Computed values

| compound | system | functional | remark | result |
|---|---|---|---|---|
| (Mg, Zr)-codoped w-GaN with Mg on 8.33% and Zr on 8.33% of cation sites | (0001)-oriented film at +2% epitaxial strain, biaxial, one Ga<sub>40</sub>Mg<sub>4</sub>Zr<sub>4</sub>N<sub>48</sub> special quasirandom structure, uniform switching through the hexagonal layered (h-BN-type) phase | HSE06 on r²SCAN+rVV10 geometries | not checked against measurements | energy barrier for polarization reversal 346.0 meV per formula unit |
| elementary step Al(CH<sub>3</sub>)<sub>2</sub>Cl* → Al(CH<sub>3</sub>)<sub>2</sub>* + Cl* on the Al/Cu-terminated η2-CuAl(001) surface, with cell axes ordered b < c < a | - | harmonic transition-state theory on rev-vdW-DF2 | this method missed its lab check on barriers | 200 °C forward rate constant, log10(k/s⁻¹) 8.4; 300 °C forward rate constant, log10(k/s⁻¹) 9.2; 400 °C forward rate constant, log10(k/s⁻¹) 9.8; log₁₀(k_−1/s⁻¹), reverse step, per site with θ = 1 for each reacting adsorbate, T = 300 °C 10.1; log₁₀ of the surface reaction probability per collision from the gas phase at 300 °C 0.0 |
| amorphous In-Ga-Zn oxide (In:Ga:Zn = 1:4:1) | O atom (neighbours Ga at 1.80 Å (which has 3 O), Ga at 1.95 Å (5 O), Zn at 1.95 Å (4 O); 2.7 Å from the defect) at an O vacancy (charge +2; the missing O was bonded to 1 In, 1 Ga and 1 Zn; nearest metals Ga at 2.4 Å, Zn at 2.6 Å, In at 2.6 Å, Ga at 2.8 Å and Ga at 2.9 Å), 1 eV broadening, energy scale calibrated to ZnO's measured peak | r²SCAN with a full core hole | such values missed their lab check; a learned potential made the glass | rising-edge energy at 0.25 Mb in the O K-edge absorption spectrum 531.34 eV; intensity-weighted mean energy of the O K-edge absorption (528–548 eV) 538.71 eV; 1st peak energy in O K-XANES (of 4 peaks) 531.8 eV; O K-edge XAS peak position (peak 2 of 4) 533.4 eV; hν at O K-edge XAS peak 3 of 4 535.2 eV; energy of the 4th of 4 peaks in the oxygen K-edge X-ray absorption spectrum 539.3 eV |
| aqueous cleavage of the Si-O bond of Si(OH)3-OSO2OH (a cluster model of SiO2 in sulfuric acid) by OH⁻ with N(CH3)4⁺ | reactants plus 3 explicit H2O, preformed etchant complex conc. 1 M, associative mechanism | ωB97M-V/C-PCM//B3LYP-D4 | this method missed its lab check; the change with temperature is unreliable; rough, as its top isn't a saddle | log10(k<sub>Eyring</sub>/s⁻¹) per bond at 80 °C with 1 mol/L pre-associated etchant 3.8 |